| compound | system | functional | remark | average tail tilt angle from the surface normal [deg] |
|---|---|---|---|---|
| clean Cu(111) | ordered monolayer of the phosphonic acid C11H23O3P (R-PO(OH)2 → RPO3H* + ½ H2, R = undec-10-enyl), packing density 5.21 molecules/nm², 2 per supercell | rev-vdW-DF2 | this kind of calculation missed its lab check; such tilts were far too large | 28.5 |
| clean (-111) surface of monoclinic HfO$_{2}$ | ordered monolayer of the carboxylic acid C13H10O2 (R-COOH → RCOO* + H*, R = biphenyl-4-yl, H* on a surface anion), packing density 4.58 molecules/nm², 2 per supercell | rev-vdW-DF2 | this kind of calculation missed its lab check; such tilts were far too large | 18.5 |
| (0001) plane of low quartz (α-SiO$_{2}$) with a silanol number of 9.7 OH/nm² (all geminal) | ordered monolayer of the aminosilane C22H49NSi (O-H* + R-SiMe2(NMe2) → O-SiMe2R* + HNMe2, R = octadecyl), packing density 2.44 molecules/nm², 2 per supercell | rev-vdW-DF2 | this kind of calculation missed its lab check; such tilts were far too large | 63.5 |
| bare α-Al2O3(0001) | ordered monolayer of the sulfonic acid C10H5F17O3S (R-SO3H → RSO3* + H*, R = 1H,1H,2H,2H-perfluorodecyl, H* on a surface anion), 2.04 molecules per nm², 2 per cell | rev-vdW-DF2 | this kind of calculation missed its lab check; such tilts were far too large; a surface atom has sunk, which raises the work function, and another form may be as low | 59.5 |
| clean (001) surface of monoclinic WO$_{3}$ | ordered monolayer of the phosphonic acid C8H19O3P (R-PO(OH)2 → RPO3H* + H*, R = octyl, H* on a surface anion), packing density 3.69 molecules/nm², 2 per supercell | rev-vdW-DF2 | this kind of calculation missed its lab check; such tilts were far too large; protons moved, so the layer isn't quite the equation's product | 49.5 |
| adsorbate-free Cu$_{2}$O(111) | ordered monolayer of the thiol C12H23F3S (R-SH → RS* + H*, R = 12,12,12-trifluorododecyl, H* on a surface anion), packing density 2.15 molecules/nm², 2 per supercell | rev-vdW-DF2 | this kind of calculation missed its lab check; such tilts were far too large; a non-stoichiometric surface may be more stable; includes a rearrangement of the surface | 67.5 |
| clean Mo(110) | ordered monolayer of the alcohol C12H26O (R-OH → RO* + ½ H2, R = dodecyl), packing density 4.09 molecules/nm², 2 per supercell | rev-vdW-DF2 | this kind of calculation missed its lab check; such tilts were far too large | 44 |
| clean anatase TiO$_{2}$(101) surface | ordered monolayer of the carboxylic acid C13H10O2 (R-COOH → RCOO* + H*, R = biphenyl-4-yl, H* on a surface anion), packing density 3.45 molecules/nm², 2 per supercell | rev-vdW-DF2 | this kind of calculation missed its lab check; such tilts were far too large; protons moved, so the layer isn't quite the equation's product | 40 |